DFT results

ordered Mg0.8Zn0.2O (No. 71), pressurized to 4 GPa; r2SCAN meta-GGA; isotropic average of the lattice thermal conductivity tensor at 300 K: 25.17 W m⁻¹ K⁻¹; Tr(κ_L)/3 at 300 K with zero isotopic mass variance: 26.41 W m⁻¹ K⁻¹
BiSbZr2 (No. 160), uniaxial strain ε = -1.5% along [0001]; DFT (PBEsol); lowest zone-center optical phonon frequency (negative if imaginary): 108.5 1/cm
LaMnCoP2 (I-4m2); PET-OMat-S (machine-learned potential); C44: 64.84 GPa; isotropic Poisson ratio (VRH): 0.270; longitudinal sound velocity v_l (polycrystalline): 5.481 km s⁻¹; polycrystalline shear wave velocity: 3.077 km s⁻¹; Debye temperature (elastic): 404.2 K
HfTaW (No. 74); r2SCAN+SOC; DOS within ~0.2 eV of E_F: 1.141 states/eV per atom
Sc6In2O (Fm-3m); r2SCAN meta-GGA; enthalpy of formation: -1.05 eV atom⁻¹
AlAuCdTe3 (No. 8); MACE-MPA-0 (machine-learned potential); enthalpy of formation: -0.36 eV atom⁻¹
H (hydrogen) (No. 205), pressurized to 2 GPa; vdW-DF; calculated E_gap: 9.29 eV; vs measured: H2 (solid, P63/mmc) at ambient pressure: band gap 15.0 eV (solid molecular hydrogen)
CCo2CrGa (No. 123); DFT (PBEsol); net magnetization: 0.55 μB per atom